compound & space group & system & method & remark & result \\
\hline
Hg2PbSSe2 & P-3m1 & - & DFT (LDA) & - & calculated band gap 0.00 eV \\
SnNi2Sc2Te & R3m & pressure: 6 GPa & PET-OMat-S (machine-learned potential) & - & volume 18.2 Å³ per atom \\
Ge4SSe3 & Pm & pressure: 4 GPa & rev-vdW-DF2 & - & longest distance from Ge to its first shell of neighbours 2.585 Å; change in volume -9.575 % \\
PdCoPt & I4mm & - & DFT-PBE & - & density 14.15 g/cm³; mean distance to the nearest neighbour 2.625 Å; lattice constant a 2.728 Å; lattice constant c 11.37 Å; mean distance from the Pt site to its 4 nearest neighbours 2.618 Å \\
PtSn3Se8 & C2/m & - & PBE+D3(BJ) & - & mean distance from the Se site to its 3 nearest neighbours 2.680 Å \\
YScGaN3 & Imm2 & +3% biaxial strain in the (001) plane & DFT-PBEsol & - & volume 12.3 Å³ per atom \\
Ge3Si & P3m1 & - & PET-OMat-S (machine-learned potential) & - & lowest optical phonon at the zone centre (negative if imaginary) 63.65 cm⁻¹ \\
AuCrO2 & R-3m & - & PBE0 & not the ground state & calculated band gap 2.87 eV \\